CuGaSeS (I2_12_12_1) was studied in r2SCAN + SOC (remark: The undoped crystal's own electrons and holes change the coefficient by 10 μV/K or more up to 10¹⁸ per cm³ at 900 K, and the second set's often at heavier doping and lower temperature too. Those values hang on the gap, and on giving electrons and holes the same relaxation time. r2SCAN usually makes a gap too narrow. HSE06 gives these bands a gap of 1.72 eV), where its undoped thermopower at 600 K with ∇T along a equals -548 μV/K, its undoped thermopower at 900 K with ∇T along a equals -362 μV/K, its undoped b-axis Seebeck coefficient at 600 K equals -544 μV/K, its undoped b-axis Seebeck coefficient at 900 K equals -359 μV/K, its intrinsic Seebeck coefficient along the c axis at 600 K equals -542 μV/K and its intrinsic Seebeck coefficient along the c axis at 900 K equals -368 μV/K.

Within DFT-r2SCAN, La6WO12 (R-3) (remark: without LO-TO splitting) is found to have a top zone-centre optical mode of 759 cm-1.